DFT results

| crystal | case | theory | remark | result |
|---|---|---|---|---|
| a-InGaZnO (In:Ga:Zn = 1:2:1) | Zn atom (bonded to 4 O; 3.97 Å from the defect) at interstitial H (charge +1; as a hydroxyl; nearest metals Zn at 2.3 Å, In at 2.4 Å, Ga at 2.6 Å, In at 2.6 Å and Ga at 2.8 Å) | r²SCAN | such values missed their lab check; a learned potential made the glass | ⁶⁷Zn NQCC (C_Q) 24.5 MHz; asymmetry η<sub>Q</sub> of the quadrupole coupling tensor 0.77 |
| an extra Ca atom in amorphous La2Si2O7 | charge +2, Fermi level at mid-gap, mean over cells' lowest sites | PBEsol on r²SCAN geometries | not checked against measurements; a learned potential made the glass | E<sub>sol</sub> (ref. bulk Ca) -4.20 eV; solution energy with a gas-phase Ca atom as reference -6.31 eV |
| the reaction Ni(CH2CHCH2)2* → Ni(CH2CHCH2)(CH2CCH2)* + H* on Si-terminated NiSi2(111) precovered with 7.8 Cl per nm² | 1.15 nm² cell | r²SCAN+rVV10//rev-vdW-DF2 | the same calculation in rev-vdW-DF2 missed its lab check on clean surfaces' barriers; the surface itself rearranges; the layer rearranges into a higher form than its reference, and a lower one may exist | transition-state energy relative to the gas-phase reactant 1.91 eV |
| initially bare (10-10)-oriented GaN after a surface uptake of 4.1 × 10¹⁴ HBr/cm² | 0.99 nm² cell | rev-vdW-DF2//r²SCAN+rVV10 | - | shift of the vacuum level from the unmodified surface, relative to the potential deep in the slab 1.02 eV |